Q: What does one-shot HSE06 on r²SCAN+rVV10 orbitals and geometries give for a free film of polar orthorhombic (Pmn21) HfO2 (bare, from bulk and surface energies alone) (remark: the same calculation in r2SCAN+rVV10 missed its lab check; rough under about 2 nm)?
A: The thickness below which it is more stable than the monoclinic (P21/c) phase (at that phase's density) is 1.0 nm.